Compound; Symmetry; Case; Functional; Remark; Result; experimental value
R3c LiTaO3(11-20) on I4/mmm Sr4P2O(101); -; -; r2SCAN+rVV10 with HSE06 band edges; -; "valence-band offset (LiTaO3 minus Sr4P2O) -3.70 eV; conduction-band offset (LiTaO3 minus Sr4P2O) -0.357 eV"; -
Zn5Si2O8(O2); C2221; -; r2SCAN; -; "modulus of elasticity in shear 34 GPa; Young's modulus E 93 GPa"; -
Pt(111)/Y2SiO5(−111) stack; -; -; r2SCAN+rVV10; -; interface spacing 2.10 angstrom; -
Os(0001)/SrSnO3(001) stack; -; -; r2SCAN+rVV10; -; interface spacing 1.71 angstrom; -
orthorhombic Sr2PdO3(001)/rhombohedral Al2O3(0001) interface; -; -; r2SCAN+rVV10 with HSE06 band edges; -; "valence-band offset (Sr2PdO3 minus Al2O3) 1.04 eV; conduction-band offset (Sr2PdO3 minus Al2O3) -5.12 eV"; -
γ-Li3PO4(100)/tetragonal PtS(110) interface; -; -; r2SCAN+rVV10 with HSE06 band edges; -; "valence-band offset (Li3PO4 minus PtS) -3.39 eV; conduction-band offset (Li3PO4 minus PtS) 3.01 eV"; -
Hg5Al2Te8; I-4m2; -; derived from HSE06 and from an estimate of the branch point (r2SCAN+rVV10); -; shifted charge neutrality level (CNL) relative to the CBM -0.41 eV; -
tetragonal CuAlS2(101) covered by cubic ZnSe(110); -; -; r2SCAN+rVV10; -; "work of separation W_sep 0.665 J m⁻²; minimum interfacial distance 2.37 angstrom; interface dipole potential step ΔV -0.601 eV"; -
Ti2Ni8IrPtAl4; Cmm2; -; r2SCAN; -; bulk elastic modulus 197 GPa; -
monolayer TiNBr stacked on monolayer In2Se3-oct; -; -; HSE06 with r2SCAN's spin-orbit shift; -; "theoretical bandgap of In2Se3-oct 1.50 eV; theoretical bandgap of TiNBr 1.60 eV"; -
hexagonal CaP(10-10) covered by rock-salt MgO(100); -; -; r2SCAN+rVV10; -; "work of separation W_sep 0.867 J m⁻²; minimum interfacial distance 2.41 angstrom; interface dipole potential step ΔV -0.742 eV"; -
rock-salt MgO(100) covered by cubic LaH2(110), coincidence cell 2; -; -; r2SCAN+rVV10; -; "minimum interfacial distance 2.16 angstrom; interface dipole potential step ΔV 0.0529 eV"; -
cubic SrSe(100)/tetragonal RbN3(001) interface; -; -; r2SCAN+rVV10 with HSE06 band edges; -; "valence-band offset (SrSe minus RbN3) 2.38 eV; conduction-band offset (SrSe minus RbN3) -0.242 eV"; -
orthorhombic In4Te3(010) covered by zinc-blende AlSb(110); -; -; r2SCAN+rVV10; -; "work of separation W_sep 0.485 J m⁻²; minimum interfacial distance 2.66 angstrom; interface dipole potential step ΔV 0.189 eV"; -
Pm-3m LaB6(111) on P-3m1 La2O3(0001); -; -; r2SCAN+rVV10; this method failed a lab check: work of separation; work of separation W_sep 0.918 J m⁻²; -
Zr3P; Pnma; (121) face; PBEsol; -; workfunction 3.81 eV; -
film of a-Si0.6Ge0.4O2 on GaN; -; -; r2SCAN; a learned potential made the glass; "insulator density 2.78 g/cm3; optical permittivity of the dielectric 2.26"; -
CdSe(10-10) with a TiGe2 overlayer; -; -; r2SCAN; -; interfacial energy 0.586 J m⁻²; -
rhombohedral BaSnF6(11-20)/cubic AlP(110) interface; -; -; r2SCAN+rVV10 with HSE06 band edges; -; "valence-band offset (BaSnF6 minus AlP) -5.90 eV; conduction-band offset (BaSnF6 minus AlP) -0.418 eV"; -
tetragonal PbTiO3(100) covered by apatite Ca5P3O12F(10-11); -; -; r2SCAN+rVV10; -; "work of separation W_sep 1.10 J m⁻²; minimum interfacial distance 1.98 angstrom; interface dipole potential step ΔV -0.151 eV"; -
hexagonal BN(0001) covered by tetragonal ZrH2(101); -; -; r2SCAN+rVV10; this method failed a lab check: work of separation; work of separation W_sep 0.371 J m⁻²; -
cubic BaSnO3(100)/orthorhombic Sr2Nb2O7(010) interface, coincidence cell 2; -; -; r2SCAN+rVV10 with HSE06 band edges; -; "valence-band offset (BaSnO3 minus Sr2Nb2O7) 1.25 eV; conduction-band offset (BaSnO3 minus Sr2Nb2O7) -0.220 eV"; -
tetragonal CdZnTe2(001) [zincblende (100)]/zinc-blende ZnTe(100) interface, coincidence cell 2; -; -; r2SCAN+rVV10 with HSE06 band edges; -; "valence-band offset (CdZnTe2 minus ZnTe) -0.00491 eV; conduction-band offset (CdZnTe2 minus ZnTe) -0.510 eV"; -
P63mc AlN(10-10) on Pca21 ZrO2(100); -; -; r2SCAN+rVV10 with HSE06 band edges; -; "valence-band offset (AlN minus ZrO2) 1.64 eV; conduction-band offset (AlN minus ZrO2) 1.78 eV"; -
P63/mmc Ho(0001) on Fm-3m MgO(100); -; -; r2SCAN+rVV10; -; "minimum interfacial distance 2.35 angstrom; interface dipole potential step ΔV 2.14 eV"; -
Ca4SbTe3; Pm-3m; -; r2SCAN; -; "modulus of elasticity in shear 17 GPa; Young's modulus E 44 GPa"; -
cubic SrF2(111)/tetragonal XeF2(110) interface; -; -; r2SCAN+rVV10 with HSE06 band edges; -; "valence-band offset (SrF2 minus XeF2) -1.27 eV; conduction-band offset (SrF2 minus XeF2) 3.92 eV"; -
hexagonal ZnO(11-20)/TiO2(101) [I41/amd] interface, coincidence cell 2; -; -; r2SCAN+rVV10 with HSE06 band edges; -; "valence-band offset (ZnO minus TiO2) 1.33 eV; conduction-band offset (ZnO minus TiO2) 0.264 eV"; the interface of TiO2 with ZnO: valence band offset 0.06 eV (ZnO's edge is the higher, nanostructure, ZnO nanosheets on rutile TiO2 nanowires, XPS), conduction band offset 0.1 eV (ZnO's edge is the higher, nanostructure, ZnO nanosheets on rutile TiO2 nanowires, XPS and optical gaps)
orthorhombic K2S3(010) covered by pyrochlore La2Zr2O7(110); -; -; r2SCAN+rVV10; -; "work of separation W_sep 0.464 J m⁻²; minimum interfacial distance 2.59 angstrom; interface dipole potential step ΔV 0.898 eV"; -
hexagonal AlN(10-10) covered by rock-salt NdTe(100); -; -; r2SCAN+rVV10; -; "minimum interfacial distance 2.55 angstrom; interface dipole potential step ΔV -0.391 eV"; -
bilayer Ga2Te5; -; -; r2SCAN+rVV10; -; "out-of-plane interlayer stiffness 38.7 GPa/nm; shear-mode force constant per unit area 16.7 GPa/nm; vertical gap between the layers' outermost atomic centres 2.62 angstrom"; -
Si(110) with a CaSi overlayer; -; -; r2SCAN with HSE06 band edges; -; "n-type Schottky barrier 0.530 eV; p-type Schottky barrier 0.589 eV"; -